BiSBr (space group P21/m), sheet, 2 layers by r2SCAN+D3(BJ) → reciprocal of the direction-averaged inverse hole effective mass 1.337 m0
ordered Cd0.25Mg0.5Hg0.25S0.75Se0.25 (space group Amm2, No. 38) by r²SCAN → reciprocal of the direction-averaged inverse hole effective mass 0.468 m0, alloy formation enthalpy from the Amm2 parent compounds CdHg3S3Se and CdMg3S3Se 6.671 meV atom⁻¹
PtHf2Se4TeS (space group Cm, No. 8) by rev-vdW-DF2 (remark: doubtful: the gap is so narrow that the bands may be inverted) → reciprocal of the direction-averaged inverse hole effective mass 0.209 m0
cesium lanthanum telluride CsLaTe2 (space group R3m, No. 160) by r2SCAN+SOC → reciprocal of the direction-averaged inverse hole effective mass 0.587 m0
In2Rb2As2O (space group C2/m, No. 12) by r2SCAN+D3(BJ) (remark: doubtful) → reciprocal of the direction-averaged inverse hole effective mass 0.480 m0
SnHf2S2Se4 (space group Cm, No. 8) by r2SCAN+D3(BJ) → reciprocal of the direction-averaged inverse hole effective mass 0.293 m0
ordered In0.5Ga0.5S (space group P6_3mc, No. 186), 2D sheet, 2 layers by r2SCAN+D3(BJ) (remark: doubtful) → reciprocal of the direction-averaged inverse hole effective mass 4.140 m0
B2CS (space group I-42d, No. 122) by r²SCAN → reciprocal of the direction-averaged inverse hole effective mass 0.327 m0